Calculated properties

[HISS] C (Fd-3m), Al on C's site next to a vacancy of C, net spin 1 μB at charge -2 and 0 μB at charge -3 (remark: an unsure charge correction): mass-weighted structural difference ΔQ = (Σ mi ΔR_i²)^½ between charge states -2 and -3 = 0.60 amu^½ Å, largest atom displacement on changing charge state, -2/-3 = 0.09 Å
[HSE06] sapphire (alumina), Ru at the Al position, charge -2, spin 1/2, about C1 symmetry, nucleus: Ru with 6 O at 2.10 to 2.30 Å, part of the defect and with the most spin (remark: not checked against measurements; this charge is never the stable one): ¹⁰¹Ru NQCC (eQV_zz/h) = -156 MHz, asymmetry of the EFG tensor = 0.06
[optB88-vdW//rev-vdW-DF2] reaction 21/4 ZrSi2(s) + ZrCpCl3(g) → 11/2 ZrSi(s) + 5 SiC(s) + 3/4 ZrCl4(g) + 5/2 H2(g) (remark: this method missed its lab check, putting depositions too far uphill): reaction energy (electronic) = -2.51 eV, ΔG_rxn (200 °C, each gas at 1 bar) = -3.87 eV, ΔG_rxn (300 °C, each gas at 1 bar) = -4.03 eV, ΔG_rxn (400 °C, each gas at 1 bar) = -4.20 eV
[rev-vdW-DF2] COOH adsorbed on Ru(0001) with a precoverage of 2.9 PF3 nm⁻², slab cell with a surface area of 1.02 nm²: shortest O-Ru distance (adsorbate O, surface Ru) = 2.14 Å, shortest C-Ru distance (adsorbate C, surface Ru) = 2.04 Å, max. O-C bond length (adsorbate) = 1.33 Å, adsorbate O–H bond length = 0.98 Å
[r2SCAN+rVV10] a 5-atom Fe cluster on bare MgO(100), lowest form found, unreacted with the surface (remark: this method missed its lab check; a larger cell may hold a lower, longer shape): E_(N−1) + E1 − EN (adsorbed clusters and isolated adatom) = 2.13 eV
[HSE06 on r2SCAN geometries] GaN (gallium nitride) (#186), Ga vacancy at the perfect screw dislocation in the basal plane, Burgers vector 1/3⟨11-20⟩, line along ⟨11-20⟩, core structure: shuffle set, in the middle of a six-membered ring, one defect per 12.7 Å of line (remark: not checked against measurements): (+3/0) transition level above the bulk valence band maximum for the defect in bulk material = 0.82 eV, (0/-1) transition level above the bulk valence band maximum for the defect in bulk material = 1.46 eV, (-1/-2) transition level above the bulk valence band maximum for the defect in bulk material = 1.95 eV, (-2/-3) transition level above the bulk valence band maximum for the defect in bulk material = 2.08 eV
[r²SCAN] monoclinic ZrO2 (P21/c), Ga on Zr's site next to Ge on Zr's site, charge -1 (remark: such values missed their lab check): O 1s XPS binding energy shift from the pristine host (initial-state approximation, one atom 3.0 Å away from the defect center) = 0.10 eV, O 1s XPS binding energy shift from the pristine host (initial-state approximation, one atom 3.4 Å away from the defect center) = -0.84 eV, O 1s XPS binding energy shift from the pristine host (initial-state approximation, one atom 3.7 Å away from the defect center) = -0.04 eV, O 1s XPS binding energy shift from the pristine host (initial-state approximation, one atom 3.8 Å away from the defect center) = 0.09 eV, O 1s XPS binding energy shift from the pristine host (initial-state approximation, one atom 3.9 Å away from the defect center) = -0.18 eV, O 1s XPS binding energy shift from the pristine host (initial-state approximation, one atom 4.4 Å away from the defect center) = -0.64 eV
[ωB97M-V//ωB97X-D3(BJ)] the gas-phase dissociative ionization e⁻ + Si(OMe)3(acac) → Si(OMe)3⁺ + acac + 2 e⁻, acac: acetylacetonato (remark: not checked against measurements): thermochemical onset at 0 K = 10.45 eV
[ωB97M-V//ωB97X-D3(BJ)] gas-phase dissociation Si(NMe2)2⁺ → Si(NMe2) + NMe2⁺ (rearranged) (remark: not checked against measurements): dissociation energy D_0 = 1.80 eV
[rev-vdW-DF2] SiI2CH3 on the Mo/Si-terminated (110) surface of tetragonal MoSi2: shortest Si-Mo distance (adsorbate Si, surface Mo) = 2.46 Å, minimum Si-Si bond length between adsorbate and surface = 2.85 Å, shortest I-Mo distance (adsorbate I, surface Mo) = 2.88 Å, adsorbate C–H bond length = 1.10 Å, adsorbate C–Si bond length = 1.89 Å, max. Si-I bond length (adsorbate) = 2.85 Å
[HSE06 ΔSCF on r2SCAN+rVV10 geometries] bare zinc-blende ZnS(110), Cl atom (bonded to 3 Zn of the surface) of reacted SiCl4 (split into Cl3Si (on S and Zn) and Cl (on Zn)), at a coverage of 0.82/nm² (remark: its lab check passed, but had no case like this; other products may be lower): Cl 2p3/2 binding energy (referenced to the vacuum level of the adsorbate-free surface, calibrated to one measured line) = 204.69 eV
[r²SCAN] amorphous In-Ga oxide (In:Ga = 2:1), In atom (bonded to 6 O at 2.11 to 2.36 Å), defect-free, quenched sample 7 (remark: such values missed their lab check, which had only other elements; a learned potential made the glass): C_Q(¹¹⁵In) = 234 MHz, asymmetry ηQ of the quadrupole coupling tensor = 0.38
[ωB97M-V//r2SCAN+rVV10] OH-covered bixbyite In2O3(111), bridging OH site density 3.4 per nm², reaction O-H* + O-InMe(dmp)* → (O)2In(dmp)* + CH4 (later ligand exchange; following O-H* + InMe2(dmp) → O-InMe(dmp)* + CH4; the grafted In is bonded to one O and one OH of the surface; dmp = 3-dimethylaminopropyl), in-plane supercell area 1.78 nm² (remark: r2SCAN+rVV10 missed its lab check on barriers; a lower path may exist; may be largely strain): activation energy Ea = 1.94 eV, reverse activation barrier with an intermediate as starting state = 0.84 eV
[r2SCAN ΔSCF on r2SCAN+rVV10 geometries] AlN(0001) with 3/4 ML of F (1 ML = one per top-layer Al atom), C atom (bonded to 3 H and N; C-N 1.49 Å) of intact adsorbed HNMe2, at a coverage of 1.00/nm² (remark: its lab check passed, but had no case like this; the slab has an unscreened polarization field; the slab's own field lowers the top's lines by roughly 0.55 eV against the substrate's; a bond of the surface opens): C 1s binding energy (referenced to the vacuum level of the adsorbate-free surface, calibrated to one measured line) = 291.70 eV
[optB88-vdW//rev-vdW-DF2] reaction Zr(Cp)* → Zr* + (Cp)* on Al-terminated D023-ZrAl3(110) (remark: this method puts whole depositions too far uphill): reaction energy with each species adsorbed separately = 1.96 eV
[TASK] Ti_Ga defect near the interface between amorphous Al2O3 and the amorphous InGa3Zn2O8 beneath it, interface 1, depth 0.4 Å into a-InGa3Zn2O8, 4 oxygen neighbors (remark: one site in one model; one charge is only metastable; the glass itself may hold the carrier): E(+1/0) − EV, with EV of amorphous InGa3Zn2O8 = 3.19 eV
[rev-vdW-DF2] pristine (0001) facet of Re, ordered monolayer of the amine C10H6F17N (R-NH2 → RNH2*, R = 1H,1H,2H,2H-perfluorodecyl) (remark: this kind of calculation missed its lab check): packing density with the lowest energy per molecule among 2.54, 3.05 and 3.81 = 2.54 molecules/nm²
[LAK ΔSCF on r2SCAN geometries] amorphous InGaZnO_x (In/Ga/Zn molar ratio 2/1/3), metal with a share of the trapped electrons at interstitial H (charge -1; with two electrons trapped on metals) (remark: not checked against measurements; a learned potential made the glass; most sites may ionize in a larger cell; some sites include a lasting rearrangement of the glass; most sites are probably less stable than at charge +1): dispersion (1 s.d.) of zinc 2p core-level shifts among the 12 such sites occupied by zinc = 0.25 eV
[TASK] O vacancy decorated with 2 H atoms in the interfacial region of SiO2 on the polar faces of GaN, 1.4 Å inside the a-SiO2 layer, measured from interface 2 with the N-face (000-1) of GaN (remark: one site in one model; a metastable level in HSE06; includes a wider rearrangement of the stack; the same calculation in HSE06 missed its lab check): (+2/+1) charge transition level above the VBM of GaN = 2.44 eV
[HSE06 ΔSCF on r2SCAN+rVV10 geometries] (101) surface of α-cristobalite SiO2 bearing 2.4 trimethylsiloxy and 2.4 OH groups per square nanometer, N atom (in a molecule with no bond to the surface; bonded to 2 C; accepting an H bond from O) of intact adsorbed imidazole, at a coverage of 0.61/nm² (remark: its lab check passed, but had no case like this; one of several forms of this termination): N 1s binding energy (referenced to the vacuum level of the adsorbate-free surface, calibrated to one measured line) = 403.94 eV
[RPBE//rev-vdW-DF2] the reaction Si2Cl6* → SiCl2SiCl3* + Cl* on Ni/Si-terminated NiSi(111) precovered with 0.6 iPr-dad per nm², 1.54 nm² cell, iPr-dad: 1,4-diisopropyl-1,4-diazabutadiene (remark: the clean surface's cell may differ in width): difference in gas-referenced transition-state energy between the covered and clean surfaces (covered − clean) = 0.20 eV
[r²SCAN] amorphous Ga-Zn oxide (Ga:Zn = 2:1), O atom (bonded to 2 Ga and 2 Zn; 3.18 Å from the defect) at an O vacancy holding one H (charge -1; as H on metal; the missing O was bonded to 2 Ga and 2 Zn; nearest metals Ga at 1.8 Å, Zn at 2.1 Å, Zn at 2.1 Å, Ga at 2.4 Å and Ga at 3.3 Å) (remark: such values missed their lab check; a learned potential made the glass; metals trap two of the electrons; includes a lasting rearrangement of the glass): ¹⁷O quadrupolar coupling constant C_Q = 2.26 MHz, asymmetry ηQ of the quadrupole coupling tensor = 0.87
[rev-vdW-DF2] solid Al2(tBu)4(CH5N2)2 (CH5N2 has SMILES CN[NH-]), molecular crystal, space group P21/c, 4 formula units per primitive cell, hypothetical packing copied from the Ga analogue: average Al-C bond distance = 2.025 Å, average Al-N bond distance = 1.997 Å, shortest H···H contact between neighboring molecules = 2.01 Å, nearest C–H distance between neighboring molecules = 2.82 Å, nearest N–H distance between neighboring molecules = 2.77 Å
[RPBE on r2SCAN geometries] TiN (titanium nitride) (#225), In at the N position, chemical-potential range limited by precipitation of the pure elements or by vacancies forming spontaneously, without other compounds as competing phases (remark: not checked against measurements): dissolution energy of In from bulk In (Ti-rich) = 8.39 eV, dissolution energy of In from bulk In (N-rich) = 10.15 eV
[optB86b-vdW on r2SCAN geometries] TaB2 (tantalum diboride) (#191), Zn in an interstitial position (remark: not checked against measurements; it pushes an atom of B off its site): solution energy of Zn relative to bulk Zn = 7.35 eV
[CCSD(T)//ωB97X-D3(BJ)] gaseous SiMe3(OAc), name: (acetato)trimethylsilane (remark: not checked against measurements): vertical ionization energy = 10.29 eV, adiabatic ionization energy = 9.04 eV
[r²SCAN] ceria (CeO2) (Fm-3m), interstitial Ag: Bader charge on Ag for defect charge state q = +2 = 0.85 e, Bader charge on Ag for defect charge state q = +1 = 0.65 e
[r2SCAN + T-matrix] ZnInGaO4 (R3m), Sb on Ga's site, ordered model, neutral (remark: not checked against measurements; the real, disordered material conducts heat much less well; rough, as an atom is too loosely held to be harmonic): minimum resonant phonon-scattering frequency, sharp or broad, from the phase shifts δ(ω) = 0.93 THz
[r2SCAN ΔSCF on r2SCAN+rVV10 geometries] hydroxylated monoclinic HfO2(-111) surface (2.3 terminal OH/nm², 2.3 bridging OH/nm²), surface O atom (bonded to 3 Hf, and to W of the adsorbate; 1.0 Å below the adsorbate-free surface's top heavy atom) beside the adsorbed product of the step O-H* + WCl5 → O-WCl4* + HCl, at a coverage of 0.76/nm² (remark: its lab check passed, but had no case like this; the product may have lower forms): O 1s binding energy (referenced to the vacuum level of the adsorbate-free surface, calibrated to one measured line) = 535.76 eV, oxygen 1s core-electron binding energy shift (ΔCEBE) from the same level in the substrate = 0.56 eV, O 1s core-level shift excluding final-state screening, relative to the same line of the substrate = 0.67 eV, relaxation contribution to the O 1s chemical shift with respect to the substrate peak = -0.11 eV
[PBE0-D3(BJ) on r2SCAN+rVV10 geometries] hydrogenated amorphous SiCN with 21 atomic percent hydrogen (simulated as Si46N32C26H28), reaction Si-H + HCl → Si-Cl + H2 of one molecule with one Si-H bond, at one typical bond of length 1.5 Å, where the Si under attack is bound to H at 1.50 Å and three C at 1.82, 1.84 and 1.88 Å, and the departing H to 1 Si (remark: the same calculation in r2SCAN+rVV10 missed its lab check on reaction energies; the glass is a bond-switching model; this glass's gap and easiest reactions may be those of defects): overall reaction energy from the separated molecule and glass to the reacted glass and gaseous by-product (negative if exothermic) = -0.74 eV
[HSE06] diamond cubic silicon (#227), B at a substitutional site paired with Se at a substitutional site, M_tot = 0 μ_B at q = +1, M_tot = 1 μ_B at q = 0 (remark: such values missed their lab check): Franck–Condon energy EFC in final charge state +1, from the ground-state geometry of initial charge state 0 = 0.03 eV, Huang–Rhys S of the final charge state +1 after a vertical transition at the geometry of charge state 0 = 0.92, effective phonon energy at charge +1, +1/0 configuration coordinate = 33 meV, Franck–Condon energy EFC in final charge state 0, from the ground-state geometry of initial charge state +1 = 0.03 eV, Huang–Rhys S of the final charge state 0 after a vertical transition at the geometry of charge state +1 = 0.90, effective phonon energy at charge 0, +1/0 configuration coordinate = 33 meV
[rev-vdW-DF2//r2SCAN+rVV10] bare GaAs(110) following oxygen adsorption, 26.6 × 10¹⁴ cm⁻² O added, removal of one surface atom as Ga(g), 1.35 nm² slab cell (remark: not checked against measurements; a rebuilt layer, which a real surface needn't reach; an upper bound): energy required for removal at the least strongly held site found, any ligands being taken from the surface = 6.67 eV